Calculations on Ba$_{2}$SrCaPd [P4/mmm, no. 123] with r2SCAN yield a 5p orbital population per Ba atom (occupied states) of 6.0, a centre of gravity of the occupied Ba 5p states with respect to the Fermi energy of -14.19 eV, a 4d orbital population per Pd atom (occupied states) of 9.7 and a centre of gravity of the occupied Pd 4d states with respect to the Fermi energy of -2.89 eV.

Calculations on CsKFeCl$_{4}$ [P2$_{1}$, no. 4] with r2SCAN+U+rVV10 yield a 5p orbital population per Cs atom (occupied states) of 6.0, a normalized first moment of the occupied Cs 5p projected density of states about the VBM of -7.43 eV, a 3p orbital population per K atom (occupied states) of 6.0, a normalized first moment of the occupied K 3p projected density of states about the VBM of -12.81 eV, a 3d orbital population per Fe atom (occupied states) of 6.2 and a normalized first moment of the occupied Fe 3d projected density of states about the VBM of -3.69 eV.

Calculations on NbIrGe [Pnma] with r2SCAN yield a 4p orbital population per Ge atom (occupied states) of 2.9 and a centre of gravity of the occupied Ge 4p states with respect to the Fermi energy of -4.63 eV.

With r2SCAN, we obtain for Cs$_{4}$ZnGe$_{2}$O$_{7}$ [P$\bar{1}$, no. 2] a 5p orbital population per Cs atom (occupied states) of 5.9, a normalized first moment of the occupied Cs 5p projected density of states about the VBM of -7.38 eV, a 3d orbital population per Zn atom (occupied states) of 9.9, a normalized first moment of the occupied Zn 3d projected density of states about the VBM of -5.15 eV, a 4s orbital population per Ge atom (occupied states) of 0.5 and a normalized first moment of the occupied Ge 4s projected density of states about the VBM of -6.72 eV.

With r2SCAN+rVV10, we obtain for BiScS$_{2}$ [P3m1, no. 156] a 6s orbital population per Bi atom (occupied states) of 1.9, a centre of gravity of the occupied Bi 6s states with respect to the Fermi energy of -10.97 eV, a 6p orbital population per Bi atom (occupied states) of 2.7, a centre of gravity of the occupied Bi 6p states with respect to the Fermi energy of -2.98 eV, a 3d orbital population per Sc atom (occupied states) of 1.6 and a 3p orbital population per S atom (occupied states) of 4.8.

Calculations on monazite-type lanthanum arsenate with r2SCAN yield a 4p orbital population per As atom (occupied states) of 1.2, a normalized first moment of the occupied As 4p projected density of states about the VBM of -4.19 eV, a 2p orbital population per O atom (occupied states) of 4.9 and a normalized first moment of the occupied O 2p projected density of states about the VBM of -1.87 eV.

Calculations on niobium-germanium [I$\bar{4}$, no. 82] with r2SCAN yield a 4d orbital population per Nb atom (occupied states) of 4.2, a centre of gravity of the occupied Nb 4d states with respect to the Fermi energy of -2.01 eV, a 4s orbital population per Ge atom (occupied states) of 1.2, a centre of gravity of the occupied Ge 4s states with respect to the Fermi energy of -9.50 eV, a 4p orbital population per Ge atom (occupied states) of 2.9 and a centre of gravity of the occupied Ge 4p states with respect to the Fermi energy of -3.45 eV.

With r2SCAN, we obtain for Sc$_{4}$MgRh$_{5}$ [P4/mmm, no. 123] a 3d orbital population per Sc atom (occupied states) of 1.8, a centre of gravity of the occupied Sc 3d states with respect to the Fermi energy of -2.52 eV, a 4d orbital population per Rh atom (occupied states) of 8.5 and a centre of gravity of the occupied Rh 4d states with respect to the Fermi energy of -2.60 eV.

With r2SCAN+U, we obtain for Ra$_{2}$UZrO$_{6}$ [Fm$\bar{3}$m, no. 225] a 2p orbital population per O atom (occupied states) of 4.9 and a normalized first moment of the occupied O 2p projected density of states about the VBM of -4.29 eV.

Calculations on Ca3CuAl3Si2 [P-62m] with r2SCAN yield a 3d orbital population per Cu atom (occupied states) of 9.7, a centre of gravity of the occupied Cu 3d states with respect to the Fermi energy of -3.51 eV, a 3p orbital population per Al atom (occupied states) of 2.5, a centre of gravity of the occupied Al 3p states with respect to the Fermi energy of -3.14 eV, a 3p orbital population per Si atom (occupied states) of 3.6 and a centre of gravity of the occupied Si 3p states with respect to the Fermi energy of -2.40 eV.

Calculations on Ca$_{3}$SeS$_{2}$ [P$\bar{3}$m1, no. 164] with r2SCAN yield a 4p orbital population per Se atom (occupied states) of 5.4, a normalized first moment of the occupied Se 4p projected density of states about the VBM of -1.34 eV, a 3p orbital population per S atom (occupied states) of 5.4 and a normalized first moment of the occupied S 3p projected density of states about the VBM of -1.72 eV.

Calculations on C$_{12}$H$_{16}$AgBF$_{4}$N$_{4}$O$_{2}$ [P$\bar{4}$, no. 81] with r2SCAN+rVV10 yield a 4d orbital population per Ag atom (occupied states) of 9.8, a normalized first moment of the occupied Ag 4d projected density of states about the VBM of -1.03 eV, a 2p orbital population per B atom (occupied states) of 0.8, a normalized first moment of the occupied B 2p projected density of states about the VBM of -6.08 eV, a 2p orbital population per C atom (occupied states) of 2.7 and a normalized first moment of the occupied C 2p projected density of states about the VBM of -4.98 eV.

With r2SCAN+U, we obtain for BaTaV$_{2}$O$_{8}$ [P1, no. 1] a 5p orbital population per Ba atom (occupied states) of 5.9, a normalized first moment of the occupied Ba 5p projected density of states about the VBM of -12.97 eV, a 5d orbital population per Ta atom (occupied states) of 2.3, a normalized first moment of the occupied Ta 5d projected density of states about the VBM of -6.17 eV, a 3d orbital population per V atom (occupied states) of 3.0 and a normalized first moment of the occupied V 3d projected density of states about the VBM of -5.14 eV.

Calculations on Mn$_{2}$Pt$_{3}$Cu [Pmmm, no. 47] with r2SCAN yield a 3d orbital population per Mn atom (occupied states) of 5.5, a centre of gravity of the occupied Mn 3d states with respect to the Fermi energy of -3.10 eV, a 5d orbital population per Pt atom (occupied states) of 9.1, a centre of gravity of the occupied Pt 5d states with respect to the Fermi energy of -3.36 eV, a 3d orbital population per Cu atom (occupied states) of 9.7 and a centre of gravity of the occupied Cu 3d states with respect to the Fermi energy of -2.30 eV.

With r2SCAN, we obtain for Pb$_{3}$Ga$_{3}$SbSi$_{2}$O$_{14}$ [P321, no. 150] a 3p orbital population per Si atom (occupied states) of 0.9, a normalized first moment of the occupied Si 3p projected density of states about the VBM of -4.34 eV, a 2p orbital population per O atom (occupied states) of 5.0 and a normalized first moment of the occupied O 2p projected density of states about the VBM of -2.77 eV.

With r2SCAN+U, we obtain for CaPbCu2F8 [I-4] a 6s orbital population per Pb atom (occupied states) of 1.9, a normalized first moment of the occupied Pb 6s projected density of states about the VBM of -4.07 eV, a 6p orbital population per Pb atom (occupied states) of 0.6, a normalized first moment of the occupied Pb 6p projected density of states about the VBM of -3.57 eV, a 3d orbital population per Cu atom (occupied states) of 9.1 and a normalized first moment of the occupied Cu 3d projected density of states about the VBM of -3.16 eV.

With r2SCAN, we obtain for Ni$_{15}$GeSi$_{4}$ [P4/mmm, no. 123] a 3d orbital population per Ni atom (occupied states) of 8.9, a centre of gravity of the occupied Ni 3d states with respect to the Fermi energy of -2.15 eV, a 4s orbital population per Ge atom (occupied states) of 1.5, a centre of gravity of the occupied Ge 4s states with respect to the Fermi energy of -9.85 eV, a 4p orbital population per Ge atom (occupied states) of 3.0 and a centre of gravity of the occupied Ge 4p states with respect to the Fermi energy of -5.04 eV.

With r2SCAN+U+rVV10, we obtain for RbCuFe$_{2}$Cl$_{8}$ [C2/m, no. 12] a 3p orbital population per Cl atom (occupied states) of 5.6 and a normalized first moment of the occupied Cl 3p projected density of states about the VBM of -3.31 eV.

With r2SCAN, we obtain for Ti$_{4}$In$_{3}$Ga [P4/mmm, no. 123] a 4s orbital population per Ga atom (occupied states) of 1.1, a centre of gravity of the occupied Ga 4s states with respect to the Fermi energy of -6.87 eV, a 4p orbital population per Ga atom (occupied states) of 2.4 and a centre of gravity of the occupied Ga 4p states with respect to the Fermi energy of -3.06 eV.

Calculations on Rb$_{2}$CaInBr$_{5}$ [Cmc2$_{1}$, no. 36] with r2SCAN+rVV10 yield a 4p orbital population per Rb atom (occupied states) of 6.0, a normalized first moment of the occupied Rb 4p projected density of states about the VBM of -10.53 eV, a 5s orbital population per In atom (occupied states) of 1.9, a normalized first moment of the occupied In 5s projected density of states about the VBM of -2.60 eV, a 5p orbital population per In atom (occupied states) of 0.9 and a 4p orbital population per Br atom (occupied states) of 5.7.

With r2SCAN+rVV10, we obtain for Ba2Ag4GeSb3 [P-4m2] a 5p orbital population per Ba atom (occupied states) of 6.0, a centre of gravity of the occupied Ba 5p states with respect to the Fermi energy of -13.60 eV, a 4d orbital population per Ag atom (occupied states) of 9.8, a centre of gravity of the occupied Ag 4d states with respect to the Fermi energy of -4.94 eV, a 4s orbital population per Ge atom (occupied states) of 1.8 and a centre of gravity of the occupied Ge 4s states with respect to the Fermi energy of -7.88 eV.

With r2SCAN, we obtain for Ta$_{4}$C$_{2}$SbAs [P$\bar{6}$m2, no. 187] a 5d orbital population per Ta atom (occupied states) of 4.0, a centre of gravity of the occupied Ta 5d states with respect to the Fermi energy of -4.03 eV, a 2p orbital population per C atom (occupied states) of 3.3, a centre of gravity of the occupied C 2p states with respect to the Fermi energy of -5.34 eV, a 5s orbital population per Sb atom (occupied states) of 1.5 and a centre of gravity of the occupied Sb 5s states with respect to the Fermi energy of -10.64 eV.

Calculations on Pd$_{2}$InGa$_{5}$ [Immm, no. 71] with r2SCAN yield a 4d orbital population per Pd atom (occupied states) of 9.2, a centre of gravity of the occupied Pd 4d states with respect to the Fermi energy of -3.99 eV, a 5s orbital population per In atom (occupied states) of 1.2, a centre of gravity of the occupied In 5s states with respect to the Fermi energy of -5.02 eV, a 5p orbital population per In atom (occupied states) of 1.6 and a centre of gravity of the occupied In 5p states with respect to the Fermi energy of -3.43 eV.

Calculations on MgHf$_{2}$In$_{5}$ [Pbam, no. 55] with r2SCAN yield a 5d orbital population per Hf atom (occupied states) of 3.3, a centre of gravity of the occupied Hf 5d states with respect to the Fermi energy of -2.36 eV, a 5s orbital population per In atom (occupied states) of 1.1, a centre of gravity of the occupied In 5s states with respect to the Fermi energy of -6.30 eV, a 5p orbital population per In atom (occupied states) of 2.2 and a centre of gravity of the occupied In 5p states with respect to the Fermi energy of -3.82 eV.

With r2SCAN, we obtain for K$_{3}$TbDy$_{2}$O$_{6}$ [C2/m, no. 12] a 3p orbital population per K atom (occupied states) of 6.0, a normalized first moment of the occupied K 3p projected density of states about the VBM of -12.20 eV, a 5d orbital population per Tb atom (occupied states) of 1.3, a normalized first moment of the occupied Tb 5d projected density of states about the VBM of -1.62 eV, a 5d orbital population per Dy atom (occupied states) of 1.3 and a normalized first moment of the occupied Dy 5d projected density of states about the VBM of -1.61 eV.

With r2SCAN, we obtain for Mg$_{2}$GaTaN$_{4}$ [Pmn2$_{1}$, no. 31] a 2p orbital population per N atom (occupied states) of 4.5 and a normalized first moment of the occupied N 2p projected density of states about the VBM of -1.85 eV.

Calculations on Au$_{2}$SbTe [R$\bar{3}$m, no. 166] with r2SCAN yield a 5s orbital population per Te atom (occupied states) of 1.9, a centre of gravity of the occupied Te 5s states with respect to the Fermi energy of -11.62 eV, a 5p orbital population per Te atom (occupied states) of 4.4 and a centre of gravity of the occupied Te 5p states with respect to the Fermi energy of -3.40 eV.

Calculations on Y2CuGa2 [C2/m] with r2SCAN yield a 4p orbital population per Ga atom (occupied states) of 2.6 and a centre of gravity of the occupied Ga 4p states with respect to the Fermi energy of -1.96 eV.

Calculations on C$_{12}$H$_{25}$NO$_{13}$ [P1, no. 1] with r2SCAN+rVV10 yield a 2p orbital population per N atom (occupied states) of 4.1 and a normalized first moment of the occupied N 2p projected density of states about the VBM of -5.31 eV.

Calculations on CaTa4O11 [P6322] with r2SCAN yield a 5d orbital population per Ta atom (occupied states) of 2.3, a normalized first moment of the occupied Ta 5d projected density of states about the VBM of -3.68 eV, a 2p orbital population per O atom (occupied states) of 4.9 and a normalized first moment of the occupied O 2p projected density of states about the VBM of -2.27 eV.

Calculations on TiFeCoSn [F-43m] with r2SCAN yield a 3d orbital population per Ti atom (occupied states) of 3.0, a centre of gravity of the occupied Ti 3d states with respect to the Fermi energy of -2.18 eV, a 3d orbital population per Fe atom (occupied states) of 7.0, a centre of gravity of the occupied Fe 3d states with respect to the Fermi energy of -1.89 eV, a 3d orbital population per Co atom (occupied states) of 7.9 and a centre of gravity of the occupied Co 3d states with respect to the Fermi energy of -2.34 eV.

With r2SCAN+rVV10, we obtain for CaRhB [P4/nmm] a 4d orbital population per Rh atom (occupied states) of 8.3, a centre of gravity of the occupied Rh 4d states with respect to the Fermi energy of -3.73 eV, a 2p orbital population per B atom (occupied states) of 2.6 and a centre of gravity of the occupied B 2p states with respect to the Fermi energy of -3.60 eV.